First-principles data

Calculations on the (001) surface of stannite-type Cu2HgGeS4 with DFT-r2SCAN (remark: may be polar) yield a γ_surf of 0.96 J/m².

With DFT-r2SCAN, we obtain for the (110) surface of Ni6SiAs (Cmcm) (spin-restricted) a γ_surf of 1.74 J/m².

With DFT-r2SCAN, we obtain for the (001) surface of K2MnCr2S6 (C2/m) a γ_surf of 0.37 J/m².

Calculations on the (110) surface of TaMnCo4 (F-43m) with DFT-r2SCAN yield a γ_surf of 2.73 J/m².

With DFT-r2SCAN, we obtain for the (001) surface of TiVB2 (Amm2) a γ_surf of 2.93 J/m².

With DFT-r2SCAN, we obtain for the (010) surface of lithium orthoantimonate (P2/c) a γ_surf of 0.99 J/m².

With r2SCAN+rVV10, we obtain for the (210) surface of CaPb3Se4 (Pm-3m) a γ_surf of 0.53 J/m².

Calculations on the (100) surface of diamond cubic Si (Fd-3m) with DFT-r2SCAN yield a γ_surf of 1.49 J/m². Experiment gives the (100) surface of Si (Fd-3m) a surface energy of 1.36 J/m² (diamond, single crystal, (100) face).

With DFT-r2SCAN, we obtain for the (041) surface of NdCrB4 (Pbam) a γ_surf of 2.34 J/m².

Calculations on the (101) surface of Th4AlGe (I422) with r2SCAN+rVV10 yield a γ_surf of 1.50 J/m².

With DFT-r2SCAN, we obtain for the (110) surface of LaGa2Al2 (I4/mmm) a γ_surf of 0.87 J/m².

With DFT-r2SCAN, we obtain for the (10-1) surface of Ca2FeMoO6 (P21/c) a γ_surf of 1.08 J/m².

With DFT-r2SCAN, we obtain for the (121) surface of Ba4Ce2In2O11 (Pm) (remark: may be polar) a γ_surf of 0.88 J/m².

With DFT-r2SCAN, we obtain for the (10-11) surface of In2Zr5N3 (R-3m) a γ_surf of 1.66 J/m².

Calculations on the (001) surface of γ-iron(III) oxyhydroxide (Cmcm) with r2SCAN+U (remark: perhaps lowered by a distortion) yield a γ_surf of 0.68 J/m². As measured, FeO2H (lepidocrocite (γ), Cmcm) has a mean surface energy of 0.62 J/m² (surface enthalpy, unhydrated surface).

Calculations on the (110) surface of lithium iron orthosilicate (Pmn21) with DFT-r2SCAN yield a γ_surf of 0.69 J/m².

Calculations on the (11-1) surface of Ca2Pt2Ge (C2/c) with DFT-r2SCAN yield a γ_surf of 0.94 J/m².

Calculations on the (121) surface of Cu2SiSeS2 (Imm2) with r2SCAN+rVV10 (remark: may be polar) yield a γ_surf of 0.64 J/m².

Calculations on the (010) surface of NiVTe2 (Pmna) with r2SCAN+rVV10 yield a γ_surf of 0.19 J/m².

With DFT-r2SCAN, we obtain for the (10-10) surface of Ta2CuGa3 (P63/mmc) a γ_surf of 1.81 J/m².

With DFT-r2SCAN, we obtain for the (311) surface of spinel ZnGa2O4 (Fd-3m) (remark: may be polar) a γ_surf of 1.56 J/m².

Calculations on the (311) surface of Ba2YBiO6 (Fm-3m) with r2SCAN+rVV10 yield a γ_surf of 1.33 J/m².

With DFT-r2SCAN, we obtain for the (301) surface of Ag8Cd (I4/mmm) a γ_surf of 0.90 J/m².

With r2SCAN+rVV10, we obtain for the (010) surface of LaGaSe2 (Pm) a γ_surf of 0.81 J/m².

With DFT-r2SCAN, we obtain for the (105) surface of Ta3W4 (I4/mmm) a γ_surf of 3.43 J/m².

With DFT-r2SCAN, we obtain for the (131) surface of Mg6SeS5 (C2/m) a γ_surf of 0.46 J/m².

With DFT-r2SCAN, we obtain for the (107) surface of CaZnBi2 (I4/mmm) a γ_surf of 0.45 J/m².

With DFT-r2SCAN, we obtain for the (12-1) surface of ZrVO4 (C2/c) a γ_surf of 1.14 J/m².

With r2SCAN+rVV10, we obtain for the (01-15) surface of Ba4O3 (R-3m) a γ_surf of 0.44 J/m².

Calculations on the (110) surface of Li4OsO5 (I4/m) with DFT-r2SCAN yield a γ_surf of 0.54 J/m².

Calculations on the (01-2) surface of scandium pyrosilicate (P-1) with DFT-r2SCAN (remark: perhaps lowered by a distortion) yield a γ_surf of 0.78 J/m².

With DFT-r2SCAN, we obtain for the (11-20) surface of YNiIn (P-62m) (spin-restricted) a γ_surf of 1.36 J/m².